Simulation summary

Calculations on trizinc diantimonide (Zn3Sb2) in Pn-3m with LDA (remark: doubtful) yield a DOS within ~0.2 eV of E_F of 0.271 states/eV per atom.